Computed values

## WC-type niobium nitride, sheared by +1.5% between the [11-20] and [1-100] axes
SevenNet-l3i5 (machine-learned potential) results
lowest optical phonon at the zone centre (negative if imaginary): 433.7 cm⁻¹

## orthorhombic Mg2CuIn (No. 65)
PBEsol results
remark: without LO-TO splitting
highest zone-center phonon frequency: 313 cm⁻¹

## tetragonal aluminum thiophosphate (No. 82), +1% (001) biaxial strain
PET-OMat-S (machine-learned potential) results
energy relative to the unstrained cell: 0.245 meV/atom
mean in-plane stress, positive in tension: 0.191 GPa

## M-fergusonite lutetium niobate
PBEsol results
mean electronic relative permittivity: 5.077
long-wavelength refractive index (mean over directions): 2.253

## monoclinic MgPbCdSnTe4 (No. 10)
r²SCAN results
remark: without LO-TO splitting
highest zone-center phonon frequency: 172 cm⁻¹

## tetragonal SrCu2SiSe4 (No. 121), in the CaCu2SiSe4 lattice
PBEsol results
calculated smallest direct gap: 1.287 eV

## tetragonal Na2CdSnSe4 (No. 82)
PBEsol results
mean electron effective mass: 0.21 electron masses

## Ti3NbC4 (R-3m)
PBEsol results
volume: 10.2 Å³ per atom

## In3P2Sb (I-4m2)
PBEsol results
volume: 28.2 Å³ per atom

## rhombohedral Ta4Mo (No. 166)
MACE-MPA-0 (machine-learned potential) results
bulk modulus: 224 GPa

## Ta2Se3 (P21/m), -1% biaxial strain in the (010) plane
PET-OMat-S (machine-learned potential) results
volume: 20.2 Å³ per atom

## rock-salt CdS (Fm-3m), +1% biaxial strain in the (110) plane, other dimensions held
PBEsol results
lowest optical phonon at the zone centre (negative if imaginary): 122.7 cm⁻¹

## monoclinic Al2AsPSe8 (No. 5)
rVV10 results
volume: 26.9 Å³ per atom

## trigonal Rh3Zn2Sb (No. 164), [11-20] axis strained uniaxially by +3%
PBEsol results
density of states within about 0.2 eV of the Fermi level: 0.546 states/eV per atom
uniaxial stress, positive in tension: 5.275 GPa

## tetragonal Y2RuAl (No. 123)
MACE-MPA-0 (machine-learned potential) results
shear modulus (Hill average): 41.05 GPa
Young's modulus (Hill average): 105.9 GPa
elastic constant C11: 144.2 GPa
elastic constant C12: 51.47 GPa
elastic constant C13: 67.77 GPa
elastic constant C33: 98.73 GPa

## orthorhombic ruthenium monosilicide (No. 62)
PBEsol+DMFT results
largest lasting moment of a d shell in the paramagnet: 0.102 μB
largest instantaneous moment of a d shell: 1.436 μB
mass enhancement of the quasiparticles: 1.144